First-principles data

In₂GaSb₃ [#119]
functional: LDA
remark: doubtful
elastic constant C44: 31.35 GPa
Poisson's ratio (Hill average): 0.292
Vickers hardness (empirical estimate): 3.578 GPa
longitudinal speed of sound in a polycrystal: 3.726 km/s
transverse speed of sound in a polycrystal: 2.020 km/s
elastic Debye temperature: 212.1 K

TaAs [#109], +1.6% (001) biaxial strain
functional: PBEsol
volume: 17 Å³/atom